First-principles data

With RPBE, we obtain for the jump of one host Si atom into a neighboring Si vacancy in PdSi in Pnma (3.61 Å jump with fractional vector 0.15, -0.5, -0.5) (remark: not checked against measurements) an energy barrier of 1.01 eV. Calculations on the jump of one solute Cr atom into a neighboring Ag vacancy in Ag in Fm-3m (2.9 Å jump with fractional vector 0, 0.5, 0.5) with RPBE (remark: not checked against measurements) yield an energy barrier of 0.58 eV. With RPBE, we obtain for the impurity-diffusion jump of one antimony atom into a neighboring ruthenium vacancy in Ru in P63/mmc (2.64 Å hop along (0.33, 0.67, 0.5) in fractional coordinates) (remark: not checked against measurements) an energy barrier of 0.75 eV. Calculations on the jump of one host Al atom into a neighboring Al vacancy in Al3Ni in Pnma (2.78 Å jump with fractional vector 0.16, 0.19, 0.45, from the 4c Al site to the 8d Al site) with PBEsol (remark: not checked against measurements) yield an energy barrier of 0.50 eV and an energy barrier of the reverse jump of 0.52 eV. With r2SCAN, we obtain for the impurity-diffusion jump of one magnesium atom into a neighboring tantalum vacancy in Ta in Im-3m (2.86 Å hop along (0.5, 0.5, 0.5) in fractional coordinates) (remark: not checked against measurements) an energy barrier of 0.62 eV. With RPBE, we obtain for a single Ti self-diffusion hop by the vacancy mechanism in titanium silicide Ti5Si3 in P63/mcm (Ti(6g) → equivalent site, jump length 3.16 Å, fractional displacement (0, 0.25, 0.5)) (remark: not checked against measurements; not relaxed in its magnetic state) an energy barrier of 1.98 eV. With PBEsol, we obtain for the impurity-diffusion jump of one tungsten atom into a neighboring iridium vacancy in Ir in Fm-3m (2.72 Å hop along (0, 0.5, 0.5) in fractional coordinates) (remark: not checked against measurements) an energy barrier of 3.16 eV. With PBEsol, we obtain for the impurity-diffusion jump of one magnesium atom into a neighboring niobium vacancy in Nb in Im-3m (2.86 Å hop along (0.5, 0.5, 0.5) in fractional coordinates) (remark: not checked against measurements) an energy barrier of 0.51 eV.